Computed values

Formula & Space group & Case & Theory & Remark & Surface energy [J m⁻²] \\
\hline
Cu3Ge (copper germanide) & I4/mmm, #139 & (100)-oriented surface, film thickness 3.7 Å & HISS & doubtful: it includes the strain energy of another functional's geometry & 1.16 \\
AgF2 (silver difluoride) & I4/mcm, #140 & (100)-oriented surface, film thickness 8.3 Å & GGA-PBEsol & - & 0.17 \\
YAu2 intermetallic & I4/mmm, #139 & (001)-oriented surface, film thickness 13.4 Å & vdW-DF3-opt2 & - & 1.43 \\
(0001) hcp calcium surface & - & film thickness 12.8 Å & GGA-PBEsol & - & 0.51 \\
α-Ga2O3 & R-3c & (11-20) surface, 7.5 Å film & DFT-LDA & doubtful: it includes the strain energy of another functional's geometry & 1.76 \\
ScNiCu intermetallic & I4mm, #107 & (110)-oriented surface, film thickness 6.8 Å & r²SCAN & - & 1.33 \\
Mo5Ag intermetallic & P2/m, #10 & (100)-oriented surface, film thickness 8.0 Å & EAM (force field) & - & 2.43 \\
ScAuSi & P-6m2 & (11-20) surface, 4.2 Å film & r²SCAN+rVV10 & doubtful: it includes the strain energy of another functional's geometry & 1.74 \\